First-principles data

Formula & Symmetry & Case & expt. & Method & Remark & Result \\
\hline
Be$_2$Cd$_2$HgTe$_5$ & R3m & - & - & HSE06 & - & calculated lowest direct band-gap energy E$_{dir}$ 1.358 eV \\
ZrAuCu$_2$ & Pmm2 & fixed ZrAuAg$_2$ cell & - & r2SCAN & - & ⟨d$_{NN}$⟩ 2.783 Å; average Cu-site bond length (12 nearest neighbors) 2.937 Å \\
GaBr2I & P-1 & - & - & r2SCAN+rVV10 & - & hole effective mass (harmonic mean over directions) 0.908 m_e \\
Zr$_4$V$_4$Sn$_3$Ge & I4mm & - & - & PBEsol & - & formation energy per atom -0.43 eV/atom \\
rhombohedral BaTiO3 & R3m & -1.6% uniaxial strain along [1-100] & unstrained BaTiO3 (perovskite, P4mm): band gap 3.3 eV (approximate) & ωB97X & - & calculated band gap 8.65 eV \\
SrSb$_2$HfO$_6$ & R3 & - & - & MACE-MPA-0 (machine-learned potential) & - & minimum optical phonon frequency ω$_{min}$ at the Γ point (imaginary modes negative) 58.66 cm-1 \\
RuRh$_3$Pt$_4$ & P4/mmm & - & - & r2SCAN & - & volume per atom 14.7 Å3/atom \\
WMo & Fd-3m & - & - & PBEsol & - & EPC constant λ 0.329; electron mean free path λ (300 K) 13.80 nm \\
In$_2$GeS & I-42d & - & - & r2SCAN & doubtful & hole effective mass (harmonic mean over directions) 0.096 m_e \\
RuPtP & F-43m & - & - & LDA & - & K$_0$ 275 GPa \\
Sc$_2$HfN & Immm & - & - & HSE06 & - & volume per atom 18.2 Å3/atom \\
CaBiO$_2$I & I4mm & - & - & mBJ & - & threshold energy for strong absorption (10 per micrometer) 3.577 eV; reflectance R at λ = 589 nm 14.94 %; RI at 589 nm 2.260; extinction coefficient at 589 nm 0.000; RI at 193 nm 2.613; extinction coefficient at 193 nm 1.530 \\
β-SrGeP$_2$O$_8$ & - & -0.5% [010] uniaxial strain & - & r2SCAN & - & minimum optical phonon frequency ω$_{min}$ at the Γ point (imaginary modes negative) 59.80 cm-1; mean clamped-ion dielectric constant 2.800; n$_∞$ (orientational average) 1.673 \\
BAl$_3$P$_3$As & Pm & - & - & GW (G0W0@HSE06) & - & calculated lowest direct band-gap energy E$_{dir}$ 1.736 eV \\
PbHg$_3$ZnTe$_5$ & R3m & - & - & PET-OMAD-S (machine-learned potential) & - & formation energy per atom -0.16 eV/atom \\
Zn$_6$Se$_5$O & Pm & fixed Zn$_6$S$_5$O cell & - & PBEsol & without LO-TO splitting & ω$_{max}$(Γ) 518 cm-1 \\